Simulation summary

r²SCAN run on YTiNbO6 in P-31c finished: formation energy relative to the convex hull = 48 meV per atom, E_coh = 6.96 eV atom⁻¹, crystallographic density Dx = 4.84 g/cm^3
r²SCAN run on YRhCu in Cmcm finished: elastic modulus c11 = 170 GPa, elastic modulus c12 = 96.2 GPa, elastic modulus c13 = 107 GPa, elastic modulus c22 = 174 GPa, elastic modulus c23 = 85.7 GPa, elastic modulus c33 = 158 GPa
r²SCAN run on SrEu2(PO4)2 in R-3m finished: Eu magnetic moment = 6.75 μB
r²SCAN run on V3Ir2Pt in P4/mmm finished: density of states at the Fermi energy = 0.87 per eV per atom